formula, space group, case, functional, dopant acceptor ionization energy EA − EV [eV], depth of the defect's deepest level from the nearer band edge [eV]
Cd2Ca7BaO10, R-3m, sodium substituting for calcium (Na_Ca), "r2SCAN, against HSE06's band edges", 0.70, 0.70